Calculated properties

HfVCoSi₂ [I4̄m2] by GGA-PBEsol → net magnetization 0.47 μB/atom
FeMnPtPd₂Ni₃ [Pm], at a pressure of 3 GPa by r²SCAN → net magnetization 1.25 μB/atom
YbCu2 [Fd-3m], on the lattice of YbPt2 by TPSS (remark: 4f moments left out) → net magnetization 0.00 μB/atom
GdPd2Ga3 [P6/mmm], on the lattice of GdPd2Al3 by GGA-PBEsol → net magnetization 1.18 μB/atom
AgMn2GaSe4 [I-42m], on the lattice of AgZn2GaSe4 by mTASK → net magnetization 1.25 μB/atom
Fe₂CdSi [P4/mmm] by r²SCAN (remark: doubtful: it relaxed to a cell whose proportions differ from the given one's by over 8%) → net magnetization 1.08 μB/atom
ScCu2O4 [I41/a] by r2SCAN-L → net magnetization 0.14 μB/atom
MnPd2Pt9 [P4/mmm], on the lattice of MnCo2Pt9 by HSE03 (remark: doubtful) → net magnetization 0.72 μB/atom
DyCuPb [F4̄3m] by HSE (remark: doubtful: the cells may be in different spin or electronic states, so their differences needn't come from the stated change) → net magnetization 1.67 μB/atom
RhCo₇ [Fm3̄m], biaxial ε∥ = +3%, (001) plane by GGA-PBEsol → net magnetization 1.56 μB/atom
CrS [P63/mmc] by WC → net magnetization 0.00 μB/atom
Pt₇Ni [Fm3̄m], ferromagnetic (111) sheets with alternating magnetization by GGA-PBEsol → net magnetization 0.00 μB/atom